First-principles data

## trigonal calcium magnesium selenide (Ca2MgSe3) [P-3m1, #164]
PBEsol results
remark: without LO-TO splitting
highest phonon wavenumber at q = 0 (without LO–TO splitting): 287 cm^-1